Crystal & Space group & Case & Method & Remark & Magnetic moment [μ_B/atom] \\
\hline
Mn1 Pb2 Se2 Te1 & No. 156 & - & DFT (PBE) & - & 0.8 \\
tetragonal rutile VO$_{2}$ & - & - & DFT (PBEsol) & - & 0.3 \\
Mo1 S2 Te2 V1 & No. 156 & - & PBE+D3(BJ) & - & 0.1 \\
Br3 Cs1 V1 & No. 194 & - & PBEsol0 & not the ground state & 0.6 \\
Fe1 Mg1 O8 S2 & No. 12 & 1/1 superlattice & DFT (PBE) & - & 0.3 \\
Cr1 P2 Ta1 & No. 44 & - & DFT (PBE) & doubtful & 0.0 \\
Co1 Fe1 Mn1 & No. 107 & - & rVV10 & doubtful: the cells may be in different spin or electronic states, so their differences needn't come from the stated change & 0.3 \\
B4 Co1 Fe2 Ni1 & No. 25 & 1/1 superlattice & DFT (PBE) & - & 0.2 \\